Computed values

## rhombohedral lanthanum aluminium oxide, point defect Pd_Al, at the chemical-potential limit giving the lowest formation energy, Δμ(Pd) = -0.51 eV, Δμ(Al) = -7.22 eV (elemental references)
r2SCAN with HSE06 band edges results
remark: not checked against measurements
defect formation energy ΔH_D,q (q = +1, E_F = E_V): -0.87 eV
defect formation energy ΔH_D,q (q = 0, E_F = E_V): 1.99 eV
defect formation energy ΔH_D,q (q = -1, E_F = E_V): 5.14 eV
defect formation energy ΔH_D,q (q = -2, E_F = E_V): 9.87 eV
defect formation energy ΔH_D,q (q = -3, E_F = E_V): 13.61 eV
defect formation energy E^f for a mid-gap Fermi level: 1.79 eV

## wurtzite indium mononitride, point defect Au_i, at Δμ(Au) = -0.94 eV vs. the element
r2SCAN with HSE06 band edges + a hydrogenic model with r2SCAN's band mass results
remark: an unsure finite-size correction; a lower state may be missing; not checked against measurements
defect formation energy ΔH_D,q (q = 0, E_F = E_V): 4.17 eV